Simulation summary

AuClI2Rb4 in P2/m, No. 10 | WC | calculated smallest direct gap: 3.449 eV
CGe2Hf3Pt3 in I-4m2, No. 119, on the lattice of Ti3Pt3Ge2C | r²SCAN | lowest optical phonon at the zone centre (negative if imaginary): 47.75 cm⁻¹
AgAlCdS3 in Cm, No. 8 | SevenNet-0 (machine-learned potential) | volume: 23.2 Å³/atom
barium lithium orthosilicate in I-42m, No. 121 | PBEsol | electron effective mass: 0.49 m_e
Hf3Te2 in I4/mmm | rVV10 | lowest optical phonon at the zone centre (negative if imaginary): 57.59 cm⁻¹
AgBa2Cd3Ge4 in C222, No. 21 | PBEsol | volume: 23.6 Å³/atom
ScInAl2N4 in P-4m2, at 5 GPa | r²SCAN | calculated smallest direct gap: 2.637 eV
4H-zinc(II) sulfide, +1.2% uniaxial strain along [11-20] | PBEsol | lowest optical phonon at the zone centre (negative if imaginary): 55.01 cm⁻¹ | mean lattice thermal conductivity at 300 K: 32.29 W/(m K) | lattice thermal conductivity across the c axis at 300 K: 32.59 W/(m K) | lattice thermal conductivity along the c axis at 300 K: 31.70 W/(m K) | mean lattice thermal conductivity at 300 K with a single isotope of each element: 36.05 W/(m K) [expt.: unstrained ZnS (cubic, F-43m): thermal conductivity 0.27 W/(cm K) (300 K); unstrained ZnS (phase not stated): thermal conductivity 27 W/(m K) (grade ZnS(m)); unstrained ZnS (wurtzite, P63mc): thermal conductivity 27 W/(m K) (in the basal plane)]